DFT results

- HfCl$_{5}$(H$_{2}$O)⁻ (aq), octahedral, singlet: B3LYP-D4/C-PCM with 12 explicit outer waters Hf–Cl bond length (avg.) 2.488 Å, ⟨r(Hf–OH2)⟩ 2.139 Å, no. of H-bonds donated to outer H₂O 2, number of hydrogen bonds accepted from outer-sphere water molecules 6
- [HfCl$_{4}$(H$_{2}$O)$_{2}$] in water, octahedral, singlet: B3LYP-D4/C-PCM with 12 explicit outer waters Hf–Cl bond length (avg.) 2.475 Å, ⟨r(Hf–OH2)⟩ 2.140 Å, no. of H-bonds donated to outer H₂O 4, number of hydrogen bonds accepted from outer-sphere water molecules 3